Relaxed structures from a DFT study of interstitial O at the perfect basal screw dislocation in GaN (P63mc)

They can include metastable forms and reference structures, such as a clean host or a free molecule. Learned potentials proposed many of the starting structures, and made any amorphous part.

The defect in the perfect supercell (Ga288N288O, charge -1, net moment 1 μB), relaxed in r2SCAN:
577
Lattice="16.5425 -15.5511 0 16.5425 15.5511 0 0 0 12.7345" pbc="T T T"
N 18.387 -13.59 0.003
Ga 14.701 -12.965 0.002
N 14.701 -11.007 0
N 20.223 -11.007 0.005
Ga 18.381 -10.376 0.008
N 12.866 -8.415 -0.001
N 18.383 -8.42 0.003
N 23.898 -8.419 0
Ga 14.706 -7.784 0.002
Ga 20.221 -7.783 0.002
N 9.194 -5.827 -0.001
N 14.706 -5.829 0.001
N 20.22 -5.829 0
Ga 7.355 -5.188 0
Ga 12.868 -5.192 0.001
Ga 18.382 -5.193 0.001
N 12.87 -3.239 0.001
N 18.381 -3.24 0
Ga 3.66 -2.601 0.019
Ga 9.198 -2.598 0
Ga 14.707 -2.602 0
N 3.684 -0.643 0.009
N 9.197 -0.644 0.003
N 14.707 -0.649 0
Ga 1.846 0.002 0.001
Ga 7.357 -0.005 0.007
Ga 12.869 -0.01 0.001
N 7.358 1.949 0.005
N 12.868 1.942 0
N 29.401 1.952 -0.001
Ga 3.68 2.588 0.009
Ga 9.194 2.586 0.003
N 9.194 4.539 0
Ga 7.356 5.178 0.002
Ga 20.216 7.771 0
N 20.217 9.721 0.004
Ga 18.372 10.373 0.014
N 18.367 12.321 0.029
N 15.546 12.214 1.47
N 15.616 -13.59 1.59
Ga 17.46 -12.974 1.602
N 11.939 -10.995 1.585
N 17.462 -11.011 1.597
Ga 15.622 -10.38 1.596
Ga 21.141 -10.373 1.597
N 10.106 -8.415 1.591
N 15.624 -8.421 1.593
N 21.141 -8.418 1.593
Ga 11.947 -7.782 1.592
Ga 17.462 -7.787 1.595
Ga 22.979 -7.781 1.592
N 6.444 -5.832 1.591
N 11.949 -5.828 1.592
N 17.463 -5.831 1.593
N 22.977 -5.828 1.59
Ga 10.111 -5.19 1.593
Ga 15.625 -5.194 1.593
Ga 21.14 -5.192 1.591
Ga 26.657 -5.187 1.586
N 4.634 -3.243 1.581
N 10.116 -3.237 1.593
N 15.625 -3.24 1.592
N 21.136 -3.239 1.59
N 26.642 -3.235 1.584
Ga 6.451 -2.597 1.589
Ga 11.951 -2.6 1.593
Ga 17.462 -2.603 1.592
Ga 22.975 -2.599 1.588
Ga 28.485 -2.59 1.58
N 0.932 -0.59 1.578
N 6.442 -0.642 1.597
N 11.952 -0.647 1.593
N 17.462 -0.65 1.591
N 22.97 -0.646 1.587
N 28.449 -0.635 1.572
Ga 4.595 -0.01 1.605
Ga 10.113 -0.008 1.595
Ga 15.624 -0.011 1.591
Ga 21.134 -0.009 1.589
Ga 26.627 -0.001 1.577
Ga 32.141 -0.007 1.611
N 4.601 1.949 1.6
N 10.113 1.945 1.594
N 15.624 1.94 1.59
N 21.134 1.943 1.589
N 26.636 1.954 1.585
Ga 6.436 2.585 1.597
Ga 11.949 2.581 1.592
Ga 17.462 2.579 1.589
Ga 22.972 2.584 1.589
Ga 28.473 2.605 1.581
N 6.438 4.54 1.594
N 11.948 4.532 1.59
N 17.463 4.528 1.588
N 22.976 4.536 1.59
Ga 10.113 5.178 1.591
Ga 15.625 5.167 1.587
Ga 21.138 5.17 1.587
Ga 26.645 5.184 1.589
N 10.111 7.13 1.589
N 15.623 7.113 1.581
N 21.143 7.118 1.584
Ga 11.951 7.77 1.587
Ga 17.463 7.756 1.588
Ga 22.976 7.768 1.59
N 11.949 9.72 1.584
N 17.462 9.695 1.593
Ga 15.608 10.32 1.556
Ga 21.145 10.357 1.594
Ga 17.406 12.929 1.692
Ga 14.712 12.992 3.119
N 18.389 -13.59 3.193
Ga 14.692 -12.977 3.187
N 14.699 -11.01 3.186
N 20.225 -11.007 3.189
Ga 12.864 -10.376 3.184
Ga 18.381 -10.38 3.19
N 12.865 -8.418 3.184
N 18.383 -8.421 3.186
N 23.899 -8.419 3.183
Ga 9.188 -7.779 3.184
Ga 14.705 -7.786 3.185
Ga 20.22 -7.783 3.185
N 9.195 -5.827 3.185
N 14.706 -5.831 3.184
N 20.22 -5.829 3.183
N 25.735 -5.827 3.178
Ga 7.355 -5.189 3.186
Ga 12.868 -5.193 3.185
Ga 18.382 -5.194 3.184
Ga 23.899 -5.189 3.18
N 7.365 -3.236 3.188
N 12.87 -3.239 3.185
N 18.381 -3.24 3.183
N 23.892 -3.236 3.18
N 29.399 -3.231 3.17
Ga 3.728 -2.617 3.186
Ga 9.198 -2.599 3.186
Ga 14.707 -2.602 3.184
Ga 20.218 -2.601 3.182
Ga 25.732 -2.595 3.178
N 3.69 -0.652 3.196
N 9.197 -0.645 3.187
N 14.707 -0.649 3.183
N 20.216 -0.649 3.182
N 25.719 -0.64 3.179
N 31.097 -0.536 3.167
Ga 1.835 -0.007 3.22
Ga 7.356 -0.006 3.189
Ga 12.869 -0.01 3.185
Ga 18.38 -0.011 3.183
Ga 23.886 -0.006 3.18
Ga 29.323 0.052 3.175
N 7.358 1.949 3.188
N 12.868 1.942 3.184
N 18.38 1.941 3.182
N 23.887 1.947 3.181
N 29.367 2.002 3.181
Ga 3.678 2.587 3.193
Ga 9.194 2.586 3.186
Ga 14.706 2.58 3.182
Ga 20.218 2.581 3.182
Ga 25.726 2.59 3.181
N 9.195 4.539 3.184
N 14.705 4.529 3.18
N 20.221 4.531 3.182
N 25.729 4.543 3.183
Ga 7.357 5.178 3.185
Ga 12.867 5.171 3.181
Ga 18.382 5.167 3.181
Ga 23.892 5.178 3.183
N 12.864 7.12 3.178
N 18.388 7.113 3.18
N 23.894 7.13 3.184
Ga 20.232 7.747 3.183
Ga 9.195 7.771 3.181
Ga 14.704 7.752 3.174
N 14.701 9.691 3.168
N 20.258 9.681 3.185
Ga 18.417 10.32 3.182
Ga 12.879 10.371 3.173
N 18.526 12.213 3.193
O 16.49 13.621 3.277
Ga 32.192 -0.039 4.731
Ga 17.512 12.992 4.741
N 15.626 -13.603 4.772
Ga 17.466 -12.977 4.791
N 11.939 -10.995 4.781
N 17.464 -11.01 4.783
Ga 15.625 -10.38 4.776
Ga 21.144 -10.369 4.778
N 10.106 -8.415 4.776
N 15.624 -8.421 4.777
N 21.142 -8.415 4.776
Ga 11.947 -7.783 4.776
Ga 17.463 -7.786 4.777
Ga 22.98 -7.78 4.774
N 6.444 -5.831 4.78
N 11.95 -5.829 4.777
N 17.463 -5.831 4.776
N 22.978 -5.827 4.772
Ga 10.111 -5.19 4.778
Ga 15.625 -5.194 4.776
Ga 21.14 -5.192 4.774
Ga 26.659 -5.185 4.768
N 4.633 -3.239 4.798
N 10.116 -3.237 4.779
N 15.625 -3.24 4.776
N 21.136 -3.238 4.774
N 26.649 -3.233 4.769
Ga 6.452 -2.595 4.786
Ga 11.951 -2.6 4.777
Ga 17.462 -2.603 4.775
Ga 22.975 -2.599 4.772
Ga 28.494 -2.586 4.759
N 6.446 -0.641 4.783
N 11.952 -0.647 4.777
N 17.462 -0.65 4.774
N 22.97 -0.646 4.774
N 28.455 -0.633 4.779
Ga 4.598 -0.007 4.787
Ga 10.113 -0.007 4.778
Ga 15.624 -0.011 4.775
Ga 21.134 -0.009 4.774
Ga 26.63 -0.001 4.779
N 10.113 1.946 4.777
N 15.624 1.941 4.774
N 21.134 1.943 4.774
N 4.602 1.952 4.786
N 26.637 1.955 4.777
Ga 6.437 2.586 4.78
Ga 11.95 2.583 4.776
Ga 17.462 2.58 4.774
Ga 22.973 2.584 4.774
Ga 28.474 2.605 4.782
N 6.439 4.541 4.778
N 11.949 4.534 4.774
N 17.463 4.529 4.774
N 22.976 4.535 4.775
Ga 10.113 5.179 4.775
Ga 15.625 5.169 4.772
Ga 21.138 5.17 4.777
Ga 26.646 5.184 4.776
N 10.113 7.131 4.772
N 15.625 7.117 4.77
N 21.143 7.117 4.782
Ga 11.952 7.772 4.768
Ga 17.468 7.752 4.773
Ga 22.977 7.769 4.777
N 11.951 9.723 4.765
N 17.474 9.692 4.773
Ga 15.634 10.318 4.755
Ga 21.145 10.36 4.777
N 15.582 12.234 4.84
N 1.007 -0.536 4.9
N 18.403 -13.549 6.405
Ga 14.71 -12.971 6.359
N 14.703 -11.01 6.37
N 20.23 -10.995 6.373
Ga 12.868 -10.371 6.37
Ga 18.383 -10.376 6.372
N 12.867 -8.416 6.369
N 18.384 -8.419 6.37
N 23.899 -8.418 6.367
Ga 9.189 -7.779 6.369
Ga 14.706 -7.783 6.367
Ga 20.221 -7.783 6.369
N 9.195 -5.827 6.371
N 14.706 -5.829 6.368
N 20.22 -5.829 6.366
N 25.735 -5.827 6.36
Ga 7.355 -5.188 6.372
Ga 12.868 -5.192 6.369
Ga 18.382 -5.194 6.367
Ga 23.898 -5.189 6.363
N 7.368 -3.236 6.379
N 12.87 -3.238 6.369
N 18.38 -3.24 6.366
N 23.892 -3.236 6.364
N 29.397 -3.232 6.361
Ga 3.685 -2.59 6.373
Ga 9.199 -2.597 6.373
Ga 14.707 -2.602 6.368
Ga 20.218 -2.601 6.365
Ga 25.731 -2.596 6.36
N 3.712 -0.635 6.398
N 9.199 -0.644 6.371
N 14.706 -0.649 6.367
N 20.216 -0.648 6.366
N 25.718 -0.643 6.369
N 31.252 -0.64 6.354
Ga 7.359 -0.004 6.375
Ga 12.869 -0.009 6.368
Ga 18.379 -0.011 6.366
Ga 23.886 -0.006 6.367
Ga 29.413 -0.003 6.35
Ga 1.886 0.052 6.442
N 12.868 1.943 6.367
N 18.379 1.941 6.366
N 23.887 1.947 6.368
N 7.359 1.95 6.374
N 29.406 1.954 6.362
Ga 3.694 2.604 6.381
Ga 9.195 2.587 6.369
Ga 14.706 2.581 6.366
Ga 20.217 2.581 6.367
Ga 25.725 2.589 6.368
N 9.195 4.54 6.367
N 14.706 4.532 6.365
N 20.219 4.531 6.368
N 25.728 4.543 6.369
Ga 7.357 5.179 6.369
Ga 12.868 5.175 6.364
Ga 18.381 5.172 6.367
Ga 23.892 5.179 6.368
N 12.866 7.125 6.362
N 18.384 7.12 6.369
N 23.895 7.131 6.37
Ga 9.195 7.772 6.364
Ga 14.707 7.761 6.362
Ga 20.219 7.771 6.366
N 14.704 9.708 6.362
N 20.222 9.721 6.368
Ga 12.872 10.367 6.355
Ga 18.38 10.371 6.357
N 18.394 12.32 6.373
Ga 14.696 12.964 6.374
Ga 28.484 -2.592 7.949
N 28.488 -0.638 7.949
Ga 32.175 -0.003 7.948
N 11.948 9.723 7.948
Ga 15.627 10.367 7.946
N 15.627 -13.596 7.959
Ga 17.463 -12.947 7.979
N 11.945 -11.009 7.959
N 17.461 -10.995 7.97
Ga 15.621 -10.372 7.96
Ga 21.144 -10.368 7.966
N 10.11 -8.418 7.96
N 15.624 -8.417 7.96
N 21.142 -8.415 7.962
Ga 11.948 -7.781 7.96
Ga 17.463 -7.784 7.961
Ga 22.98 -7.78 7.958
N 6.434 -5.827 7.962
N 11.95 -5.828 7.961
N 17.463 -5.829 7.96
N 22.977 -5.827 7.955
Ga 10.111 -5.189 7.962
Ga 15.625 -5.193 7.96
Ga 21.139 -5.191 7.957
Ga 26.655 -5.187 7.952
N 4.603 -3.233 7.97
N 10.116 -3.236 7.965
N 15.625 -3.24 7.959
N 21.135 -3.238 7.957
N 26.645 -3.234 7.953
Ga 6.438 -2.597 7.967
Ga 11.952 -2.6 7.962
Ga 17.462 -2.602 7.958
Ga 22.973 -2.599 7.954
N 0.929 -0.633 7.992
N 6.453 -0.643 7.972
N 11.952 -0.647 7.96
N 17.461 -0.65 7.958
N 22.968 -0.646 7.958
Ga 4.617 -0.002 7.981
Ga 10.114 -0.006 7.963
Ga 15.624 -0.01 7.958
Ga 21.133 -0.008 7.958
Ga 26.651 -0.004 7.953
N 10.114 1.947 7.962
N 15.624 1.941 7.957
N 21.134 1.944 7.959
N 4.609 1.955 7.974
N 26.648 1.951 7.956
Ga 6.442 2.589 7.967
Ga 11.951 2.584 7.959
Ga 17.461 2.582 7.958
Ga 22.971 2.587 7.958
Ga 28.491 2.586 7.955
N 6.44 4.543 7.962
N 11.95 4.536 7.957
N 17.462 4.532 7.958
N 22.972 4.539 7.959
Ga 10.113 5.179 7.958
Ga 15.626 5.174 7.956
Ga 21.135 5.179 7.958
Ga 26.651 5.179 7.959
N 10.112 7.131 7.956
N 15.627 7.124 7.953
N 21.137 7.13 7.96
Ga 11.951 7.772 7.953
Ga 17.464 7.773 7.955
Ga 22.974 7.772 7.96
N 17.465 9.724 7.955
Ga 21.135 10.366 7.96
N 15.627 12.318 7.953
Ga 17.469 12.964 7.957
N 25.732 -5.828 9.543
Ga 23.896 -5.189 9.547
N 23.888 -3.236 9.546
N 29.403 -3.234 9.538
Ga 20.218 -2.601 9.549
Ga 25.726 -2.595 9.542
N 20.214 -0.649 9.548
N 25.727 -0.642 9.543
N 31.247 -0.637 9.542
Ga 18.379 -0.01 9.549
Ga 23.891 -0.005 9.546
Ga 29.41 -0.005 9.543
N 18.379 1.941 9.549
N 23.89 1.948 9.548
N 29.407 1.951 9.548
Ga 14.706 2.581 9.549
Ga 20.215 2.585 9.549
Ga 25.73 2.587 9.547
N 14.705 4.532 9.546
N 20.217 4.537 9.549
N 25.729 4.541 9.55
Ga 12.869 5.176 9.548
Ga 18.379 5.178 9.549
Ga 23.892 5.18 9.55
N 12.868 7.128 9.545
N 18.381 7.129 9.548
Ga 9.194 7.771 9.547
Ga 14.707 7.769 9.543
N 14.704 9.719 9.534
Ga 12.868 10.364 9.54
Ga 14.705 12.959 9.534
N 18.385 -13.596 9.566
Ga 14.705 -12.967 9.55
N 14.703 -11.01 9.553
N 20.222 -11.006 9.556
Ga 12.866 -10.375 9.551
Ga 18.383 -10.368 9.559
N 12.867 -8.419 9.552
N 18.384 -8.414 9.555
N 23.898 -8.418 9.551
Ga 9.189 -7.78 9.551
Ga 14.705 -7.783 9.552
Ga 20.222 -7.78 9.553
N 9.191 -5.827 9.553
N 14.706 -5.828 9.552
N 20.221 -5.827 9.55
Ga 7.351 -5.188 9.554
Ga 12.869 -5.191 9.552
Ga 18.382 -5.193 9.551
N 7.357 -3.236 9.559
N 12.871 -3.238 9.552
N 18.38 -3.239 9.55
Ga 3.675 -2.595 9.561
Ga 9.193 -2.598 9.555
Ga 14.708 -2.601 9.551
N 3.684 -0.639 9.565
N 9.201 -0.645 9.556
N 14.707 -0.649 9.55
Ga 1.84 -0.003 9.576
Ga 7.363 -0.005 9.562
Ga 12.87 -0.009 9.552
N 7.361 1.949 9.559
N 12.869 1.943 9.55
Ga 3.68 2.588 9.561
Ga 9.196 2.587 9.554
N 9.195 4.54 9.55
Ga 7.357 5.179 9.554
N 23.894 7.132 9.551
Ga 20.217 7.774 9.551
N 20.218 9.724 9.553
Ga 18.378 10.369 9.552
N 18.381 12.32 9.559
N 15.622 -13.6 11.144
N 11.944 -11.01 11.141
N 17.461 -11.005 11.148
Ga 15.622 -10.373 11.145
Ga 21.141 -10.372 11.148
N 10.109 -8.418 11.142
N 15.625 -8.418 11.143
N 21.141 -8.418 11.145
Ga 11.947 -7.781 11.142
Ga 17.463 -7.783 11.146
Ga 22.979 -7.781 11.143
N 6.432 -5.827 11.145
N 11.95 -5.828 11.143
N 17.463 -5.829 11.144
N 22.977 -5.828 11.14
Ga 10.111 -5.19 11.143
Ga 15.625 -5.193 11.144
Ga 21.139 -5.191 11.142
Ga 26.651 -5.188 11.135
N 10.117 -3.237 11.144
N 15.625 -3.239 11.143
N 21.135 -3.238 11.141
N 26.637 -3.236 11.13
Ga 11.952 -2.6 11.143
Ga 17.463 -2.602 11.142
Ga 22.973 -2.599 11.139
Ga 28.476 -2.594 11.125
N 6.442 -0.643 11.15
N 11.953 -0.647 11.144
N 17.461 -0.65 11.141
N 22.968 -0.646 11.136
N 28.482 -0.64 11.132
Ga 10.115 -0.007 11.147
Ga 15.624 -0.011 11.142
Ga 21.133 -0.008 11.139
Ga 26.647 -0.004 11.136
Ga 32.163 -0.009 11.147
N 10.114 1.946 11.146
N 15.624 1.941 11.14
N 21.134 1.944 11.139
N 26.646 1.951 11.139
Ga 6.437 2.587 11.148
Ga 11.951 2.583 11.142
Ga 17.462 2.581 11.14
Ga 22.971 2.587 11.139
Ga 28.488 2.586 11.14
N 6.438 4.541 11.145
N 11.949 4.534 11.138
N 17.463 4.53 11.139
N 22.972 4.539 11.14
Ga 10.113 5.178 11.142
Ga 15.626 5.17 11.136
Ga 21.135 5.179 11.141
Ga 26.65 5.179 11.141
N 10.11 7.13 11.139
N 15.627 7.117 11.129
N 21.136 7.13 11.141
Ga 11.949 7.769 11.136
Ga 17.462 7.772 11.142
Ga 22.972 7.772 11.143
N 11.942 9.72 11.129
N 17.462 9.722 11.144
Ga 15.62 10.359 11.131
Ga 21.132 10.366 11.149
N 15.62 12.309 11.105
Ga 17.46 -12.961 11.153
N 4.594 -3.233 11.153
Ga 6.431 -2.598 11.15
N 0.918 -0.643 11.156
Ga 4.601 -0.007 11.156
N 4.603 1.95 11.152
Ga 17.459 12.951 11.166
Ga 12.865 -10.369 12.731
Ga 9.189 -7.78 12.733
N 25.734 -5.828 12.729
Ga 23.897 -5.19 12.732
N 7.368 -3.236 12.732
N 23.889 -3.237 12.73
N 29.375 -3.239 12.708
Ga 20.218 -2.601 12.733
Ga 25.728 -2.597 12.727
N 31.235 -0.651 12.728
N 20.216 -0.648 12.732
N 25.715 -0.644 12.72
Ga 18.38 -0.011 12.733
Ga 23.884 -0.006 12.727
Ga 29.403 -0.007 12.733
N 18.379 1.94 12.732
N 23.886 1.947 12.729
Ga 14.706 2.58 12.732
Ga 20.217 2.581 12.731
Ga 25.724 2.589 12.728
N 14.705 4.53 12.729
N 20.218 4.531 12.731
N 25.728 4.543 12.731
Ga 12.866 5.17 12.731
Ga 18.381 5.172 12.73
Ga 23.891 5.179 12.732
N 12.86 7.117 12.728
N 18.382 7.119 12.728
N 23.895 7.131 12.732
Ga 14.7 7.747 12.718
Ga 9.194 7.771 12.732
N 14.687 9.681 12.697
Ga 12.865 10.36 12.721
Ga 14.682 12.935 12.689
